DFT (r2SCAN) run on BiSnAg2In in C2/m finished: formation energy = 0.08 eV per atom
DFT (r2SCAN) run on Al3Ni4MgCa2 in P-4m2 finished: formation energy = -0.33 eV per atom
vdW-DF run on C6Br4F8N2O6 in P-1 (remark: doubtful: it includes the strain energy of another functional's geometry) finished: formation energy = -0.67 eV per atom
DFT (LDA) run on Ga4B2As5Sb in P3m1 finished: formation energy = 0.04 eV per atom
r²SCAN-L run on AuScP2Se6 in P-31c (remark: doubtful: it includes the strain energy of another functional's geometry) finished: formation energy = -0.50 eV per atom
DFT (r2SCAN) run on Al4Ni2CoPt in Amm2 (remark: doubtful: it includes the strain energy of another functional's geometry) finished: formation energy = -0.74 eV per atom
hybrid DFT (HSE06) run on NiUC2 in P4/nmm (remark: doubtful) finished: formation energy = -0.31 eV per atom
DFT (r2SCAN) run on Ga6AsBi5 in C222 finished: formation energy = -0.07 eV per atom
DFT-PBEsol run on Ir2Nb3 in P4/mmm finished: formation energy = -0.39 eV per atom
hybrid DFT (HSE06) run on MoCrV2 in P4/mmm (remark: doubtful: it includes the strain energy of another functional's geometry) finished: formation energy = 0.19 eV per atom
r²SCAN+rVV10 run on CuAgIr4 in Amm2 (remark: doubtful: it includes the strain energy of another functional's geometry) finished: formation energy = 0.35 eV per atom
optB88-vdW run on CuCdAlS3 in Cm (remark: doubtful: it includes the strain energy of another functional's geometry) finished: formation energy = -1.00 eV per atom
r²SCAN+SOC run on Hf2TaSi2Ge in Cmmm finished: formation energy = -0.36 eV per atom
rev-vdW-DF2 run on W3S5Se in P3m1 finished: formation energy = -0.89 eV per atom
MACE-MPA-0 (machine-learned potential) run on Sc5CsS8 in C2/m finished: formation energy = -1.90 eV per atom
DFT (r2SCAN) run on Ni2Pt3GeSi4 in Amm2 finished: formation energy = -0.30 eV per atom
DFT (r2SCAN) run on NiTi in R-3m finished: formation energy = -0.07 eV per atom; vs measured: NiTi (B2, Pm-3m): formation enthalpy = -67 kJ/mol
DFT-PBEsol run on Cd8SeTe7 in Fmm2 finished: formation energy = -0.39 eV per atom
PET-OMat-S (machine-learned potential) run on Pb4N2Se in Cmcm finished: formation energy = 0.29 eV per atom
DFT-PBEsol run on Pb3SiO in Pm-3m finished: formation energy = -0.06 eV per atom
hybrid DFT (HSE06) run on Cs3FeSe4 in I4/mmm (remark: not the ground state) finished: formation energy = -0.75 eV per atom
PET-OMat-S (machine-learned potential) run on Zn4MgSSe4 in I-4m2 finished: formation energy = -0.83 eV per atom
hybrid DFT (HSE06) run on MoSrSe3 in Pm-3m finished: formation energy = -0.70 eV per atom
DFT-PBEsol run on Rh2BaS6 in P-31m finished: formation energy = -0.58 eV per atom
hybrid DFT (HSE06) run on ZnHg2CdTe4 in P-4m2 finished: formation energy = -0.43 eV per atom
SevenNet-l3i5 (machine-learned potential) run on TiCaSe3 in Pm-3m finished: formation energy = -1.16 eV per atom
optPBE-vdW run on Bi2In3Cu2 in C2/m (remark: doubtful: it includes the strain energy of another functional's geometry) finished: formation energy = 0.11 eV per atom
DFT (r2SCAN) run on Ga2Al4P3Sb3 in P-4m2, P-4m2 order with 22% unlike pairs finished: formation energy = -0.38 eV per atom
r²SCAN+D3(BJ) run on Bi3S3Te2 in I4/mmm finished: formation energy = -0.09 eV per atom
DFT-PBEsol run on BiSbTe3 in Cc finished: formation energy = -0.05 eV per atom
DFT (r2SCAN) run on WAlLaO6 in P312 finished: formation energy = -3.11 eV per atom
SevenNet-0 (machine-learned potential) run on CuNiCoZr in Pmmm finished: formation energy = -0.17 eV per atom